Calculated properties

## Nb₃NiZn in I4mm, no. 107, -0.8% uniaxial strain along [100]
PET-OMAD-S (machine-learned potential) results
cell volume per atom: 15.4 A^3/atom